Simulation summary

Task: estimate the PBEsol+SOC result for ZrTiCl₄F₂ [No. 139].
Answer: density of states within about 0.4 eV of the Fermi level 0.475 states/eV per atom, largest spin moment on one atom 1.314 μB and largest orbital moment on one atom, in size 0.061 μB

Task: estimate the r2SCAN result for Cu2TlAlS4 [I-42m].
Answer: density 5.003 g/cm³, mean distance to the nearest neighbour 2.318 Å, lattice constant a 5.489 Å, lattice constant c 10.72 Å and mean distance from the Tl site to its 4 nearest neighbours 2.580 Å